* otherwise H-covered diamond(110), reaction H(g) + CH3* → CH2* + H2(g) (abstraction by a radical) at a surface C atom, a neighbouring C bears H, 1.07 nm² cell: r2SCAN+rVV10 Bader partial charge of the reacting carbon atom at the transition state -0.07 e
* amorphous In-Zn mixed oxide with a molar In-to-Zn ratio of 1:1, O atom (bonded to 2 In and 2 Zn at 2.01 to 2.28 Å), pristine structure from quench run 6: r2SCAN with semicore states (remark: such values missed their lab check; a learned potential made the glass) ¹⁷O QCC (C_Q) 1.61 MHz
* Ti diffusion along the coincidence interface of Ru(0001) with Ta-terminated WC-type TaN(0001), coincidence-site match of 16:13 surface cells, θ = 13.9°, TaN strain 2.2%, 2.2%: r2SCAN (remark: this method missed its lab check; an idealized interface) ΔE_seg (reference: most stable solute site in bulk Ru, negative = segregation favored) -0.21 eV
* BaZrO3 [Pm-3m], cubic perovskite structure, in tension along [111], other stresses relaxed: r2SCAN ρv² of the slowest elastic wave at 5% elongation 85.4 GPa
* exit-channel complex of the protolysis Ta(CH3O)5(g) + HCOOH(g) → Ta(CH3O)4(HCOO)(g) + CH3OH(g), S = 0: PBE0-D3(BJ)//ωB97X-D3(BJ) (remark: not checked against measurements) enthalpy relative to the separated reactants at 298 K -109.7 kJ mol⁻¹
* reaction Si2H6* + Cl* → SiH3SiH2* + HCl* on Si-terminated MnP-type RhSi(011) (axes b < a < c) precovered with 8.8 Cl per nm², supercell area of 1.58 nm²: harmonic transition-state theory on optB88-vdW//rev-vdW-DF2 (remark: the same calculation in rev-vdW-DF2 missed its lab check on clean surfaces' barriers; an adsorbed state may be short-lived; DFT didn't follow the whole path) log10 of the site-normalized backward rate constant in s⁻¹ at unit coverages, 300 °C 4.0
* Si0.5Ge0.5(100), with OH on each dimer's Si and H on its Ge, on alternate sides of the row, band of the O-H stretch of OH bonded to Si (2 modes per cell) at the reacting site before the step O-H* + Hf(NMe2)4 → O-Hf(NMe2)3* + HNMe2, 1.2 nm² cell: PBEsol (remark: not checked against measurements; one random arrangement of the alloy; rough, from few k-points) in-plane infrared intensity Ix + Iy per cell 130 km/mol
* InAl3As4 [P-43m], Pt atom occupying an In lattice site (Pt(In)), atomically ordered alloy: r2SCAN with HSE06 band edges (remark: spin-orbit coupling matters here, and is left out; less sure for a partly filled d or f shell) ε(+1/0) − Ev 0.55 eV, Ec − ε(+1/0) 1.61 eV, ε(0/−1) − Ev 1.19 eV, Ec − ε(0/−1) 0.96 eV, ε(−1/−2) − Ev 1.66 eV, Ec − ε(−1/−2) 0.49 eV